Calculated properties

Calculations on a (11-20)-oriented surface of InAlAsSb (space group P3m1) (8.5 Å thick film) with PBE yield an ionisation energy of 4.79 eV.

With PBE, we obtain for a (101)-oriented surface of HfWO4 (space group P4/mmm) (11.6 Å thick film) a ⟨d_NN⟩ of 2.086 Å, a z_max − z_min of the slab's atomic positions of 10.53 Å and a shortest nearest-neighbor distance of 1.932 Å.